First-principles data

PBE gives ScAuF4 [R-3m] (on the lattice of ScAgF4) a nearest-neighbor distance averaged over all atoms of 2.169 Å and an average distance from the Au site to its 8 nearest neighbors of 2.628 Å. PBEsol gives GaCoO₃ [Pm3̄m] (on the lattice of InCoO3) a nearest-neighbor distance averaged over all atoms of 2.004 Å and an average distance from the Ga site to its 12 nearest neighbors of 2.617 Å. PBE predicts that MgAg2Al [Fm-3m] (on the lattice of MgAg2Cd) has a nearest-neighbor distance averaged over all atoms of 2.908 Å and an average distance from the Al site to its 8 nearest neighbors of 2.908 Å. PBEsol predicts that BaSrPb2O6 [Imm2] (+3% shear strain between [100] and [010]) has a nearest-neighbor distance averaged over all atoms of 2.252 Å, a minimum first-shell distance around O of 2.165 Å and a longest O–neighbour distance in the first coordination sphere of 2.194 Å. PBE predicts that ZrNbN2 [P4/mmm] (+3.6% biaxial strain in the (001) plane, other dimensions held) has a nearest-neighbor distance averaged over all atoms of 2.254 Å, a minimum first-shell distance around N of 2.254 Å and a longest N–neighbour distance in the first coordination sphere of 2.335 Å. PBE gives CoNi₃Si₄ [R3] (+2.25% shear strain between [0001] and [11-20]) a nearest-neighbor distance averaged over all atoms of 2.351 Å, a minimum first-shell distance around Si of 2.319 Å and a longest Si–neighbour distance in the first coordination sphere of 2.812 Å. PBEsol gives stannite Cu2MnSnSe4 [I-42m] (+5.4% shear strain between [001] and [100]) a nearest-neighbor distance averaged over all atoms of 2.421 Å, a minimum first-shell distance around Sn of 2.598 Å and a longest Sn–neighbour distance in the first coordination sphere of 2.621 Å. PBE+D3(BJ) predicts that BaSnF₄ [P4/nmm] (+3% uniaxial strain along [110], other dimensions held) has a nearest-neighbor distance averaged over all atoms of 2.351 Å, a minimum first-shell distance around F of 2.083 Å and a longest F–neighbour distance in the first coordination sphere of 2.651 Å. PBEsol gives GaAlO3 [R32] (+4.5% shear strain between [11-20] and [1-100]) a nearest-neighbor distance averaged over all atoms of 1.877 Å, a minimum first-shell distance around O of 1.845 Å and a longest O–neighbour distance in the first coordination sphere of 2.112 Å. PBEsol gives CoNi₃Ge₄ [Pm] (-3% uniaxial strain along [001], other dimensions held) a nearest-neighbor distance averaged over all atoms of 2.303 Å, a minimum first-shell distance around Ni of 2.295 Å and a longest Ni–neighbour distance in the first coordination sphere of 2.759 Å. PBE gives ZrTe [P6̄m2] (+1.5% biaxial strain in the (0001) plane, other dimensions held) a nearest-neighbor distance averaged over all atoms of 2.947 Å, a minimum first-shell distance around Zr of 2.947 Å and a longest Zr–neighbour distance in the first coordination sphere of 2.947 Å. PBEsol predicts that Ni₂PAs [C2/m] (+2.4% biaxial strain in the (100) plane, other dimensions held) has a nearest-neighbor distance averaged over all atoms of 2.312 Å, a minimum first-shell distance around Ni of 2.253 Å and a longest Ni–neighbour distance in the first coordination sphere of 2.711 Å. PBEsol predicts that a sheet of WSeTe has a nearest-neighbor distance averaged over all atoms of 2.586 Å, a vertical distance between the top and bottom atoms of 3.772 Å, an a-axis length of 3.382 Å, a unit cell dimension b of 5.832 Å and an average distance from the W site to its 6 nearest neighbors of 2.620 Å. PBEsol predicts that PbS₂O₅ [P2₁/c] (+3% biaxial strain in the (001) plane, other dimensions held) has a nearest-neighbor distance averaged over all atoms of 1.651 Å, a minimum first-shell distance around Pb of 2.478 Å and a longest Pb–neighbour distance in the first coordination sphere of 3.306 Å. PBE gives a two-dimensional crystal of NbS₂ (-1.5% uniaxial strain in its plane, at right angles to a shortest lattice vector) a nearest-neighbor distance averaged over all atoms of 2.472 Å, a vertical distance between the top and bottom atoms of 3.131 Å, a minimum first-shell distance around S of 2.472 Å, a longest S–neighbour distance in the first coordination sphere of 2.482 Å and an in-plane strain perpendicular to the loading direction of 0.652 %. r²SCAN+D3(BJ) predicts that SnSe₂ [Ibam] (+1.5% uniaxial strain along [100], other dimensions held) has a nearest-neighbor distance averaged over all atoms of 2.553 Å, a minimum first-shell distance around Se of 2.553 Å and a longest Se–neighbour distance in the first coordination sphere of 2.553 Å. PBE predicts that a two-dimensional crystal of WSe₂ (+1% biaxial strain in its plane) has a nearest-neighbor distance averaged over all atoms of 2.556 Å, a vertical distance between the top and bottom atoms of 3.336 Å, a minimum first-shell distance around Se of 2.556 Å and a longest Se–neighbour distance in the first coordination sphere of 2.556 Å. PBEsol gives Nd₂FeScO₆ [P4/mmm] (on the lattice of La2FeScO6) a nearest-neighbor distance averaged over all atoms of 2.075 Å and an average distance from the Nd site to its 12 nearest neighbors of 2.770 Å. PBE gives PbMn₅SeTe₅ [P3m1] (on the lattice of PbMg5SeTe5) a nearest-neighbor distance averaged over all atoms of 2.779 Å and an average distance from the Mn site to its 4 nearest neighbors of 2.773 Å. PBEsol gives GeSi₄ [R3m] (+3.38% shear strain between [11-20] and [1-100]) a nearest-neighbor distance averaged over all atoms of 2.353 Å, a minimum first-shell distance around Ge of 2.368 Å and a longest Ge–neighbour distance in the first coordination sphere of 2.401 Å. r2SCAN gives In4PAsSb2 [P3m1] (-2.25% biaxial strain in the (0001) plane, other dimensions held) a nearest-neighbor distance averaged over all atoms of 2.649 Å, a minimum first-shell distance around In of 2.542 Å and a longest In–neighbour distance in the first coordination sphere of 2.811 Å. PBEsol predicts that Bi2Ga2AlN5 [I-4m2] (on the lattice of In2Ga2AlN5) has a nearest-neighbor distance averaged over all atoms of 1.956 Å and an average distance from the Bi site to its 4 nearest neighbors of 2.264 Å. r²SCAN+D3(BJ) predicts that TaWS4 [P-6m2] (+3% biaxial strain in the (0001) plane, other dimensions held) has a nearest-neighbor distance averaged over all atoms of 2.460 Å, a minimum first-shell distance around S of 2.447 Å and a longest S–neighbour distance in the first coordination sphere of 2.473 Å. PBE+D3(BJ) predicts that PtMoTeO8 [P3m1] (on the lattice of ZrMoTeO8) has a nearest-neighbor distance averaged over all atoms of 1.828 Å and an average distance from the Pt site to its 6 nearest neighbors of 1.992 Å. PBE gives CdZn₄SSe₄ [R3m] (+1.5% uniaxial strain along [0001], other dimensions held) a nearest-neighbor distance averaged over all atoms of 2.482 Å, a minimum first-shell distance around S of 2.376 Å and a longest S–neighbour distance in the first coordination sphere of 2.456 Å. PBE gives Na3AsSe3 [P213] (on the lattice of Na3SbSe3) a nearest-neighbor distance averaged over all atoms of 2.701 Å and an average distance from the As site to its 3 nearest neighbors of 2.437 Å. r2SCAN gives antiperovskite Sc₃BPb (+4.5% shear strain between [110] and [001]) a nearest-neighbor distance averaged over all atoms of 2.519 Å, a minimum first-shell distance around B of 2.336 Å and a longest B–neighbour distance in the first coordination sphere of 2.336 Å. PBE+D3(BJ) predicts that MoReS2Te2 [P3m1] (+1.6% uniaxial strain along [0001], other dimensions held) has a nearest-neighbor distance averaged over all atoms of 2.508 Å, a minimum first-shell distance around Re of 2.364 Å and a longest Re–neighbour distance in the first coordination sphere of 2.364 Å. PBE predicts that Mg₂Hg₂S₃Se [R3m] (on the lattice of Cd2Hg2S3Se) has a nearest-neighbor distance averaged over all atoms of 2.565 Å and an average distance from the Mg site to its 4 nearest neighbors of 2.574 Å. LDA predicts that NaFeO₂ [R3̄m] (+1.6% uniaxial strain along [0001], other dimensions held) has a nearest-neighbor distance averaged over all atoms of 2.013 Å, a minimum first-shell distance around Fe of 1.919 Å and a longest Fe–neighbour distance in the first coordination sphere of 1.919 Å. PBE gives Cu2GaAlO4 [P-3m1] (on the lattice of Cu2InAlO4) a nearest-neighbor distance averaged over all atoms of 1.953 Å and an average distance from the Ga site to its 6 nearest neighbors of 2.068 Å. PBEsol predicts that a two-dimensional crystal of VBr₃ (+1% biaxial strain in its plane) has a nearest-neighbor distance averaged over all atoms of 2.513 Å, a vertical distance between the top and bottom atoms of 2.884 Å, a minimum first-shell distance around V of 2.513 Å and a longest V–neighbour distance in the first coordination sphere of 2.513 Å.